- Pnnm CaCl₂(100)/Cm B₄C(010) interface: r2SCAN+rVV10 with HSE06 band edges hole barrier from CaCl₂ into B₄C -2.20 eV, electron barrier from B₄C into CaCl₂ 1.06 eV
- HfTa₃C₄ (space group Pm3̄m): r2SCAN meta-GGA G-modulus 229 GPa, Young's modulus 553 GPa
- R3̄c NaNO₃(101̄1)/Pca2₁ ZrO₂(210) interface: r2SCAN+rVV10 with HSE06 band edges hole barrier from NaNO₃ into ZrO₂ -0.555 eV, electron barrier from ZrO₂ into NaNO₃ -0.925 eV
- Pnma Co₂Si(100) grown on Fm3̄m CeO₂(111): r2SCAN+rVV10 minimum atom–atom distance between film and substrate 1.80 Å, dipole potential step across the interface -0.369 eV
- a-SiO₂/a-HfO₂ (oxide layer: 75% Lu + 25% Gd): r2SCAN meta-GGA (remark: a learned potential made the glass) Vth change -0.373 V, change in thickness on adding the layer 2.47 Å, E_form per cation w.r.t. crystalline oxide 0.120 eV
- P4₂/mnm MgF₂(100) grown on P4₂/mnm TiO₂(100), lattice match 2: r2SCAN+rVV10 ideal work of separation 2.01 J/m2, minimum atom–atom distance between film and substrate 2.03 Å, dipole potential step across the interface 0.243 eV
- Pm3̄m SrMg(110) grown on F4̄3m ZrCoBi(110): r2SCAN+rVV10 (remark: this method failed a lab check: work of separation) ideal work of separation 1.83 J/m2
- ZrSeS on MoSeS: HSE06 with r2SCAN's spin-orbit shift calculated band gap of MoSeS 1.94 eV, calculated band gap of ZrSeS 1.38 eV
- Cmcm InVO₄(010)/R3̄m KPrO₂(0001) interface: r2SCAN+rVV10 with HSE06 band edges (remark: 4f levels left out) hole barrier from InVO₄ into KPrO₂ -3.58 eV, electron barrier from KPrO₂ into InVO₄ -3.96 eV
- P4/mmm NbRu(101) grown on Im3̄m W(110), lattice match 2: r2SCAN+rVV10 ideal work of separation 6.08 J/m2, minimum atom–atom distance between film and substrate 2.62 Å, work function difference (NbRu minus W) -0.523 eV
- In(001)/1L-BiOCl contact: r2SCAN+rVV10 work of adhesion W_adh for rigid separation 0.260 J/m2, equilibrium interlayer distance deq 3.31 Å, work function Φ of the contact 4.03 eV, vacuum level change (sheet-covered minus bare surface) 0.339 eV
- Pnma NiSi(001) grown on C2/c Y₂MoO₆(110): r2SCAN+rVV10 minimum atom–atom distance between film and substrate 1.64 Å, dipole potential step across the interface -1.08 eV
- Pm3̄m PrB₆(111) grown on P6̄m2 MoC(112̄0): r2SCAN+rVV10 ideal work of separation 3.38 J/m2, minimum atom–atom distance between film and substrate 1.62 Å, work function difference (PrB₆ minus MoC) -0.189 eV
- P4₂/mnm SnO₂(110) grown on P4₁2₁2 TeO₂(101): r2SCAN+rVV10 ideal work of separation 0.786 J/m2, minimum atom–atom distance between film and substrate 2.05 Å, dipole potential step across the interface 0.912 eV
- Fdd2 PtF₄(010) grown on Cmc2₁ Si₂N₂O(110), lattice match 2: r2SCAN+rVV10 ideal work of separation 2.90 J/m2, minimum atom–atom distance between film and substrate 1.66 Å, dipole potential step across the interface 2.83 eV
- I4̄2m Cu₂ZnGeSe₄(001)/Cm InGa₃N₄(010) [wurtzite (11-20)] interface: r2SCAN+rVV10 with HSE06 band edges hole barrier from Cu₂ZnGeSe₄ into InGa₃N₄ 0.540 eV, electron barrier from InGa₃N₄ into Cu₂ZnGeSe₄ -0.852 eV
- F4̄3m ZnTe(100)/I4̄2m Cu₂CdSiTe₄(001) interface: r2SCAN+rVV10 with HSE06 band edges hole barrier from ZnTe into Cu₂CdSiTe₄ 0.335 eV, electron barrier from Cu₂CdSiTe₄ into ZnTe 1.23 eV
- Al₀.₁₈₇₅Ga₀.₈₁₂₅As/GaAs heterojunction (substrate: GaAs(001)): HSE06+SOC electron barrier from Al₀.₁₈₇₅Ga₀.₈₁₂₅As into GaAs -0.119 eV, hole barrier from Al₀.₁₈₇₅Ga₀.₈₁₂₅As into GaAs -0.110 eV, calculated band gap of Al₀.₁₈₇₅Ga₀.₈₁₂₅As 1.53 eV, calculated band gap of GaAs 1.30 eV
- Pm3̄m MgAu(100) on top of P1̄ HfZrO₄(001) [baddeleyite (001)]: r2SCAN+rVV10 with HSE06 band edges (remark: this method failed a lab check: a barrier's change between two metals on one substrate) barrier height ΦBn 0.690 eV, barrier height ΦBp 4.68 eV
- Im3̄m Na(100) on top of I4̄2d AgGaS₂(101): r2SCAN+rVV10 with HSE06 band edges (remark: this method failed a lab check: a barrier's change between two metals on one substrate) barrier height ΦBn -0.00102 eV, barrier height ΦBp 2.27 eV
- ZnGaPS (space group R3m), (01-15) surface: r2SCAN+rVV10 (remark: may be polar) surface energy per unit area 1.1 J/m2
- F4̄3m GaAs(110) grown on Fdd2 Ba₃P₄(010): r2SCAN+rVV10 ideal work of separation 0.796 J/m2, minimum atom–atom distance between film and substrate 2.40 Å, dipole potential step across the interface 1.49 eV
- P4̄m2 AlGaAs₂(100) [zincblende (110)]/Pm3̄m BaSnO₃(110) interface: r2SCAN+rVV10 with HSE06 band edges hole barrier from AlGaAs₂ into BaSnO₃ 3.04 eV, electron barrier from BaSnO₃ into AlGaAs₂ 2.21 eV
- 2D heterostructure MgPSe₃/SnSb₂Te₄: r2SCAN+rVV10 with HSE06 band edges electron barrier from SnSb₂Te₄ into MgPSe₃ 0.832 eV